Calculated properties

* BaTe(100)/Bi4Si3O12(100): r2SCAN+rVV10 work of separation (WoS) 0.71 J/m2, minimum atom–atom distance between film and substrate 2.48 Å, interface dipole barrier -0.59 eV